[DFT (PBEsol)] Y3C2 [R-3m], -0.8% biaxial strain in the (11-20) plane: calculated band gap Eg = 0.00 eV
[N12-SX] Pb4SSeTe2 [Cmmm]: calculated band gap Eg = 0.57 eV
[HSE06 hybrid DFT] OsS2Cl12 [C2/m]: calculated band gap Eg = 1.29 eV
[HSE06 hybrid DFT] In4NAs3 [Pmm2], +0.75% biaxial strain in the (001) plane: calculated band gap Eg = 0.00 eV
[r2SCAN meta-GGA] Ca2SnO4 (calcium orthostannate) [Pbam], +3% biaxial strain in the (001) plane, other dimensions held: calculated band gap Eg = 3.22 eV; vs experimental value: unstrained Ca2SnO4 (Pbam): band gap = 5.05 eV
[HSE06 hybrid DFT] C5FeS5 [C2/c]: calculated band gap Eg = 2.79 eV
[r2SCANh] Ta2ScLuO8 [P2], +1.5% biaxial strain in the (100) plane, other dimensions held: calculated band gap Eg = 5.43 eV
[DFT (PBEsol)] Zn2HgMg2Se5 [R3m]: calculated band gap Eg = 0.53 eV